Relaxed structures from a DFT study of the reaction SiH3Cl* → SiH2Cl* + H* on Si-terminated CoSi2(111) precovered with 3.6 CO per nm²

They can include metastable forms and reference structures, such as a clean host or a free molecule. Learned potentials proposed many of the starting structures, and made any amorphous part.

A slab (C4Co36O4Si72), relaxed in rev-vdW-DF2 with the first 54 atoms held:
116
Lattice="11.3475 0 0 -5.6737 9.8272 0 0 0 30" pbc="T T F"
Si 0 2.184 6
Si 3.783 2.184 6
Si 7.565 2.184 6
Si -1.891 5.46 6
Si 1.891 5.46 6
Si 5.674 5.46 6
Si -3.782 8.735 6
Si 0 8.735 6
Si 3.783 8.735 6
Co 1.891 1.092 6.772
Co 5.674 1.092 6.772
Co 9.456 1.092 6.772
Co 0 4.368 6.772
Co 3.783 4.368 6.772
Co 7.565 4.368 6.772
Co -1.891 7.643 6.772
Co 1.891 7.643 6.772
Co 5.674 7.643 6.772
Si 0 0 7.544
Si 3.783 0 7.544
Si 7.565 0 7.544
Si -1.891 3.276 7.544
Si 1.891 3.276 7.544
Si 5.674 3.276 7.544
Si -3.783 6.552 7.544
Si 0 6.552 7.544
Si 3.783 6.552 7.544
Si 1.891 1.092 9.088
Si 5.674 1.092 9.088
Si 9.456 1.092 9.088
Si 0 4.368 9.088
Si 3.783 4.368 9.088
Si 7.565 4.368 9.088
Si -1.891 7.643 9.088
Si 1.891 7.643 9.088
Si 5.674 7.643 9.088
Co 0 0 9.861
Co 3.783 0 9.861
Co 7.565 0 9.861
Co -1.891 3.276 9.861
Co 1.891 3.276 9.861
Co 5.674 3.276 9.861
Co -3.783 6.552 9.861
Co 0 6.552 9.861
Co 3.783 6.552 9.861
Si 0 2.184 10.633
Si 3.783 2.184 10.633
Si 7.565 2.184 10.633
Si -1.891 5.46 10.633
Si 1.891 5.46 10.633
Si 5.674 5.46 10.633
Si -3.782 8.735 10.633
Si 0 8.735 10.633
Si 3.783 8.735 10.633
Si 3.766 6.557 12.146
Si 3.776 0.009 12.189
Si 1.902 3.291 12.178
Si 5.658 3.297 12.162
Si 9.432 3.273 12.171
Si 0.008 6.572 12.179
Si 7.541 6.551 12.166
Si 1.89 9.824 12.162
Si 5.651 9.825 12.166
Co -0.007 2.189 12.909
Co 7.534 2.179 12.948
Co -1.9 5.468 12.908
Co -3.81 8.731 12.95
Co 3.795 2.203 13.005
Co 1.901 5.478 13.001
Co 5.643 5.478 12.99
Co 3.771 8.72 12.991
Co 0.012 8.754 13.006
Si 1.876 1.099 13.693
Si 9.444 1.104 13.677
Si -0.017 4.372 13.677
Si 3.772 4.379 13.746
Si 7.556 4.374 13.677
Si -1.905 7.648 13.692
Si 1.884 7.65 13.746
Si 5.66 7.651 13.717
Si 5.667 1.102 13.754
Si -0.047 2.208 15.171
Si 7.546 2.2 15.22
Si -1.916 5.445 15.171
Si -3.856 8.719 15.234
Si 3.766 2.205 15.298
Si 1.841 5.457 15.279
Si 5.673 5.491 15.26
Si -0.014 8.75 15.299
Si 3.785 8.76 15.26
Co 1.862 1.098 16.006
Co 9.428 1.106 16.002
Co -0.031 4.375 16.005
Co 7.538 4.379 16.002
Co -1.924 7.653 16.005
Co 5.64 1.101 16.374
Co 3.754 4.378 16.378
Co 1.86 7.657 16.379
Co 5.64 7.653 16.356
Si 7.627 0.076 16.649
Si 5.746 3.333 16.649
Si 3.754 6.563 16.564
Si -2.021 9.776 16.647
Si -0.023 0.133 16.668
Si 1.749 3.216 16.673
Si 9.438 3.292 16.655
Si -3.703 6.506 16.669
Si -0.144 6.494 16.672
C 5.554 1.057 18.119
C 3.702 4.335 18.123
C 1.795 7.64 18.125
C 5.684 7.683 18.102
O 5.513 1.036 19.28
O 3.68 4.328 19.285
O 1.775 7.63 19.287
O 5.688 7.69 19.263
